[optB88-vdW] GeSi13 in R3m, +1% biaxial strain in the (0001) plane: hole mass (harmonic mean over directions) = 0.219 m_e
[PBE+D3(BJ)] rhombohedral GaAl6As7 in R3m, +3.38% shear deformation between [0001] and [1-100]: hole mass (harmonic mean over directions) = 0.207 m_e
[LAK] tetragonal Ca2InTaO6 in I4/m (remark: doubtful): hole mass (harmonic mean over directions) = 5.121 m_e
[mBJ] monoclinic ordered CuGa0.5Al0.5O2 in P2/m (remark: doubtful): hole mass (harmonic mean over directions) = 1.317 m_e
[GGA-PBEsol] Mg5CdO6 in C2/m, +1.5% biaxial strain in the (001) plane (remark: doubtful): hole mass (harmonic mean over directions) = 1.270 m_e
[r²SCAN+D4] hexagonal SiSbAsO7 in P6_3, +2.4% equibiaxial strain in (11-20): hole mass (harmonic mean over directions) = 2.994 m_e
[LDA] Ga5AlP6 in P3m1, +1% uniaxial strain along [1-100]: hole mass (harmonic mean over directions) = 0.244 m_e
[GGA-PBE] Ba2TiSnO6 in P4/mmm, -0.5% biaxial strain in the (001) plane (remark: doubtful): hole mass (harmonic mean over directions) = 1.323 m_e
[optB88-vdW] orthorhombic Cd3SSeTe in Imm2: hole mass (harmonic mean over directions) = 0.160 m_e
[LDA] rhombohedral LiInO2 in R-3m (remark: doubtful): hole mass (harmonic mean over directions) = 1.039 m_e
[LDA] Na5Cl4Br in R-3m, -1.2% biaxial strain in the (0001) plane: hole mass (harmonic mean over directions) = 1.033 m_e, energy relative to the unstrained cell = 0.980 meV/atom, mean in-plane stress, positive in tension = -0.623 GPa
[GGA-PBEsol] monoclinic In2YAl3N6 in Cm: hole mass (harmonic mean over directions) = 1.348 m_e
[r²SCAN] LaTaSe4 in Cmc21 (remark: doubtful): hole mass (harmonic mean over directions) = 0.842 m_e
[SCAN] rhombohedral B2NP in R3m: hole mass (harmonic mean over directions) = 0.292 m_e
[LDA] tetragonal BaPbTi2O6 in I4mm, +1.6% equibiaxial strain in (001) (remark: doubtful): hole mass (harmonic mean over directions) = 0.939 m_e
[GGA-PBEsol] hexagonal ordered Ge1.5Si1.5N4 in P-6 (remark: doubtful): hole mass (harmonic mean over directions) = 4.397 m_e
[PW91] monoclinic ordered Si0.5Ge0.5O2 in P2_1, -3% equibiaxial strain in (001) (remark: doubtful): hole mass (harmonic mean over directions) = 3.247 m_e
[rev-vdW-DF2] tetragonal MgGeO2 in P4/nmm: hole mass (harmonic mean over directions) = 1.153 m_e
[r²SCAN] orthorhombic Sr2SnTiO6 in Pmm2 (remark: doubtful): hole mass (harmonic mean over directions) = 1.143 m_e
[r²SCAN] orthorhombic TiO2 in Pnma, +0.75% shear deformation between [100] and [010]: hole mass (harmonic mean over directions) = 2.880 m_e, energy relative to the unstrained cell = 0.174 meV/atom, shear stress = 0.184 GPa [lab value: unstrained TiO2 (anatase, I41/amd): hole mass = 0.8 m_e]
[LDA] monoclinic AlB3N4 in Pm, +5.4% shear deformation between [100] and [010]: hole mass (harmonic mean over directions) = 0.965 m_e
[rev-vdW-DF2] tetragonal BaSnO2 in P4mm (remark: doubtful): hole mass (harmonic mean over directions) = 0.868 m_e
[vdW-DF-cx] monoclinic ScCu3In2O6 in C2/m (remark: doubtful): hole mass (harmonic mean over directions) = 4.726 m_e
[LDA] 2H delafossite AgInO2, -2% equibiaxial strain in (0001): hole mass (harmonic mean over directions) = 1.073 m_e, energy relative to the unstrained cell = 7.742 meV/atom, mean in-plane stress, positive in tension = -4.494 GPa